Formula & Space group & System & Method & Result \\
\hline
BeHgGeSe4 & I-4 & - & LDA & calculated smallest direct gap 0.734 eV \\
ordered C$_2$Si$_{0.5}$Ge$_{2.5}$ & Cm & - & PBEsol & density of states within about 0.2 eV of the Fermi level 0.108 states/eV per atom \\
B$_4$Ga$_3$P$_7$ & I-4m2 & ε$_{biax}$ = -2% in the (100) plane & r2SCAN & lowest optical phonon at the zone centre (negative if imaginary) 85.46 cm⁻¹ \\
CdHgZn2Te2Se2 & P2 & - & r2SCAN+D3(BJ)+SOC & hole mass (harmonic mean over directions) 0.138 m_e; energy of mixing from CdHgZn2Se4 and CdHgZn2Te4 in the P-42m structure 16.96 meV/atom \\
AsGa$_2$N & P3m1 & ε$_{biax}$ = +0.5% in the (0001) plane & r2SCAN & strain normal to the (0001) plane -0.232 % \\
ordered Mg$_{0.5}$Cd$_{0.5}$SnP$_2$ & I-4 & - & CAM-B3LYP & calculated band gap 4.08 eV \\
AlBTe$_4$Zn & I-4 & - & B1WC & volume 27.4 Å³/atom \\
BaO$_6$PbZr$_2$ & Imm2 & - & r2SCAN & lattice constant a 5.921 Å; lattice constant b 8.336 Å; lattice constant c 5.991 Å; density 6.996 g/cm³; mean distance to the nearest neighbour 2.164 Å \\